Simulation summary

crystal, space group, method, total magnetic moment per atom [μB/atom]
Pu2Br2Cl3, No. 12, r²SCAN+U, 1.57
TiVRhGa, No. 216, r2SCAN, 0.75
Pb2Cu(AsO4)2, No. 12, r2SCAN, 0.00
Sc8Fe2Ag, No. 44, r2SCAN, 0.00
Na3HgF7, No. 8, r2SCAN, 0.18
YbBiGeO5, No. 61, r2SCAN, 0.00
PbMnCl4, No. 141, r²SCAN+U+rVV10, 0.00
La4CoRu, No. 14, r2SCAN, 0.00